DFT results

With r2SCAN, we obtain for Pd2In3 [P-3m1] (ε_biax = -2.4% in the (0001) plane) (remark: doubtful: the k-mesh, or the interpolation on it, may be too coarse) a strain-induced change in total energy of 13.24 meV atom⁻¹ and a mean in-plane stress σ∥ (positive = tensile) of -4.798 GPa.